Calculated properties

Task: estimate the HISS result for Mg-on-Ga substitutional defect near the amorphous SiO2/amorphous InGaZnO4 heterointerface (distance from interface 1 into the amorphous InGaZnO4: 2.7 Å) (remark: one site in one model; involves a charge at which the stack's own anions bond to each other; the same calculation in HSE06 missed its lab check).
Answer: +1/-1 trap level above the valence band edge of amorphous InGaZnO4 1.55 eV